TM predicts that Zn2GeSiP4 [I-42m] (on the lattice of Zn2GeSiAs4) has a calculated VBM–CBM gap of 0.22 eV.

WC predicts that AgZrZn2 [P4/mmm] has a mean density of states in a window of roughly ±0.2 eV centred on E_F of 0.560 states/eV per atom and a Fermi velocity averaged over the Fermi surface of 5.747 10⁵ m/s.

DFT (PBEsol) gives PtNi2Si4 [R-3m] a bulk modulus of 181 GPa.

DD-RSH-CAM predicts that Sr6ZrO8 [Fm-3m] (at 4 GPa) has a calculated lowest direct band-gap energy E_dir of 7.005 eV.

rVV10 predicts that Zr3S2SeTe3 [R3] has a ΔE_f of -1.21 eV/atom.

DFT (r2SCAN) predicts that YSc3C2 [R-3m] has a mean density of states in a window of roughly ±0.4 eV centred on E_F of 0.671 states/eV per atom, a maximum phonon frequency at Γ (simulation cell) of 568.4 cm^-1 and an energy relative to the composition-weighted average of Y2C and Sc2C in their R-3m forms of 19.82 meV atom⁻¹.

DFT-LDA predicts that TiPt2S3Se3 [Cm] (remark: doubtful: it includes the strain energy of another functional's geometry) has a ΔE_f of -0.74 eV/atom.

BEEF-vdW gives NiPt2 [I4/mmm] (remark: without LO-TO splitting) a highest optical phonon frequency at Γ of 227 cm^-1.

PET-OMat-S (machine-learned potential) gives PbMgSnHgTe4 [P2/m] a V/N of 31.4 Å^3/atom.

mBEEF gives Cs3AuCl2 [I4/mmm] a harmonic average of the effective mass of holes over crystal directions of 0.964 m_e.

r2SCAN+rVV10 predicts that CrAlS3 [Cmc2_1] has a largest single-site spin moment (m_max) of 2.892 μB.

DFT (r2SCAN) gives NbCuNi6 [Cmmm] (at 2 GPa) a maximum first-shell bond length around copper of 2.544 angstrom and a relative volume change of -0.903 %.